Simulation summary

Crystal & Symmetry & Method & Remark & Magnetic moment [μB per atom] \\
\hline
orthorhombic NaAuS & Cmcm, orthorhombic & HSE06 & - & 0.0 \\
cubic NaSbTe2 & Fd-3m, cubic & r2SCAN & - & 0.0 \\
tetragonal Na3MgP & P4/nmm, tetragonal & r2SCAN+rVV10 & - & 0.0 \\
orthorhombic LiMgAsO4 & Pnma, orthorhombic & r2SCAN+rVV10 & - & 0.0 \\
tetragonal YCo4P3 & P4/mmm, tetragonal & r2SCAN & the magnetic order is undecided & 0.0 \\
YScSb2 & P4/mmm & r2SCAN & - & 0.0 \\
tetragonal LiSb2 & P4/mmm, tetragonal & r2SCAN & - & 0.0 \\
monoclinic ordered K1.5Na0.5AuAs & P21/m, monoclinic & r2SCAN+rVV10 & - & 0.0 \\